- trigonal AlCsAsH (P3m1), biaxially strained by +1.6% in the (0001) plane: evGW@r2SCAN calculated lowest direct bandgap 3.362 eV
- hexagonal Kr (P63/mmc), at 8 GPa: HSE06+D3 calculated lowest direct bandgap 9.299 eV [measured: Kr (solid, Fm-3m) at ambient pressure: band gap 11.7 eV (20 K, optical absorption)]